Simulation summary

[r²SCAN+rVV10] AgCuHgGeTe4 in I-4, #82: enthalpy of formation = -0.10 eV per atom
[PBE0] BaSrZrSnO6 in F-43m: enthalpy of formation = -2.86 eV per atom
[r2SCAN meta-GGA] BaTa2O6 in P4/m: enthalpy of formation = -3.27 eV per atom
[r2SCAN meta-GGA] BaPd3Au2 in Cmmm, #65: enthalpy of formation = -0.52 eV per atom
[r²SCAN+U] pyrochlore Lu2V2O7 in Fd-3m, #227: enthalpy of formation = -3.18 eV per atom
[r2SCAN meta-GGA] Zn2GaO2N in Cmc21: enthalpy of formation = -1.30 eV per atom
[r2SCAN meta-GGA] Y2SiO5 in C2/c: enthalpy of formation = -3.62 eV per atom
[r²SCAN+D4] NbWS4 in Pmmn, #59: enthalpy of formation = -1.06 eV per atom
[r2SCAN meta-GGA] HgGa4As4S in Cm, #8: enthalpy of formation = -0.42 eV per atom
[r²SCAN+rVV10] Na3GdI3Br3 in R3, #146: enthalpy of formation = -1.69 eV per atom
[r²SCAN+rVV10] Tl2Hg3S4 in C2/c, #15: enthalpy of formation = -0.31 eV per atom
[PBE0] Ag8Pt(BC4N4)7(CN)4 in Cm, #8: enthalpy of formation = 0.35 eV per atom
[r²SCAN+rVV10] KSbO2 in C2/c, #15: enthalpy of formation = -1.70 eV per atom
[r2SCAN meta-GGA] Fe3Al2Si3 in P-1: enthalpy of formation = -0.29 eV per atom
[r²SCAN+rVV10] MgZrZn2 in P4/mmm: enthalpy of formation = -0.24 eV per atom
[r²SCAN+rVV10] Sc2NiGe in P21/m, #11: enthalpy of formation = -0.75 eV per atom